Simulation summary

[DFT (PBEsol)] AsLuSbY (R3m): volume = 25.2 Å³ per atom
[PET-OMat-S (machine-learned potential)] NiAuCuIn (P4222): volume = 15.2 Å³ per atom
[DFT (PBEsol)] 413 MAX phase AlN3Ti4, under biaxial strain of -2.4% in the (0001) plane: strain normal to the (0001) plane = 1.380 %
[EV93] C6H18SSi2 (C2/c), external pressure of 4 GPa: mean electron mass = 1.21 electron masses
[HSE06+D3] HfSe10Sn4 (P-3m1), -1.5% strain applied along the [1-100] axis: calculated band gap = 1.06 eV
[PET-OMAD-S (machine-learned potential)] titanium(III) sulfide (R-3): volume = 16.9 Å³ per atom
[DFT (PBEsol)] Cl6MnSn (P312) (remark: not the ground state): elastic constant C44 = 20.24 GPa, largest spin moment on one atom = 4.337 μB, Poisson's ratio (Hill average) = 0.282, longitudinal speed of sound in a polycrystal = 4.184 km/s, transverse speed of sound in a polycrystal = 2.306 km/s, elastic Debye temperature = 269.8 K
[hybrid DFT (HSE06)] Ta5V3 (P4/mmm): calculated band gap = 0.00 eV
[hybrid DFT (HSE06)] Ge5Nb2SiTa (C2), under biaxial strain of -1.2% in the (001) plane: calculated band gap = 0.00 eV
[rev-vdW-DF2] S3SeVW (R3m): density = 6.260 g/cm³, mean distance to the nearest neighbour = 2.403 Å, lattice constant a = 3.201 Å, lattice constant c = 36.77 Å, mean distance from the V site to its 6 nearest neighbours = 2.411 Å
[BEEF-vdW] MnI3 (P63/mcm), spins up-up-down-down: net moment = 0.00 μB per atom
[hybrid DFT (HSE06)] Na3SSe3V (R3m): bulk modulus = 9 GPa